First-principles data

We ran r²SCAN+rVV10 on In2IClBr4 [P1] (remark: doubtful: it includes the strain energy of another functional's geometry) and found that its E_f is -1.20 eV atom⁻¹.
When Ti3TaC [Pm-3m] is calculated with RPA@r²SCAN, the E_f is -0.25 eV atom⁻¹.